First-principles data

Formula & Symmetry & Method & Remark & Calculated energy band gap [eV] \\
\hline
C19H14N2 & P-1 & HSE06 & - & 3.41 \\
BiInPd2 & Pbcm & r2SCAN & - & 0.00 \\
La3Si6N11 & P4bm & HSE06 & - & 4.28 \\
Ag2Mn3Cl8 & R-3m & HSE06 & - & 4.33 \\
TlFeF4 & C2/c & HSE06 & - & 3.64 \\
FeLi3N2 & Ibam & HSE06 & - & 3.12 \\
CuZn2As2O8 & P-1 & HSE06 & - & 4.08 \\
NaCa2ScBr8 & P2/m & r2SCAN+rVV10 & - & 3.37 \\
CaKAs & P4/nmm & r2SCAN+rVV10 & - & 1.94 \\
CuS2Cl & P2_1/c & HSE06 & - & 1.86 \\
Pt5Pd6Zr & Immm & r2SCAN & - & 0.00 \\
Pd7Mg12Ca2 & P-6 & r2SCAN & - & 0.00 \\
K4Np3MoO12 & C2/m & r2SCAN+U & - & 1.33 \\
AgCoScF6 & P-31c & HSE06 & - & 4.63 \\
Li4ZnBr6 & Cc & HSE06 & - & 5.42 \\
Ga4NdNaS8 & Fddd & HSE06 & 4f levels left out & 3.12 \\
Cr2Ra2KF11 & I4/mmm & HSE06 & - & 5.85 \\
Rh2CoF11 & Iba2 & HSE06 & - & 0.00 \\
La2Ir4AlSn3 & P-4m2 & r2SCAN & - & 0.00 \\
USm2O6 & Immm & HSE06 & 4f levels left out & 3.11 \\
Cr3KTe3 & P6_3/m & HSE06 & - & 1.13 \\
WSr3O6 & C2/m & HSE06 & - & 4.43 \\
C2H10N2S4W & P2_12_12_1 & r2SCAN+rVV10 & - & 2.47 \\
TcLiNa3O5 & P-1 & HSE06 & - & 1.86 \\
CrMnSb2O8 & Cmmm & HSE06 & - & 2.85 \\
Ru3Sr6O14 & P3 & HSE06 & - & 1.14 \\
MoNaO3F & P2_1/m & HSE06 & - & 4.79 \\
PbHgP14 & Pnma & r2SCAN & - & 1.57 \\
ordered Cs1.5K0.5ZnBr4 & P-3m1 & HSE06 & - & 5.14 \\
AlGa2Mg4 & P-1 & r2SCAN & - & 0.00 \\
LiNa3K2I6 & C2/m & r2SCAN+rVV10 & - & 4.41 \\
KCoAu3C6N6 & P312 & HSE06 & - & 2.86 \\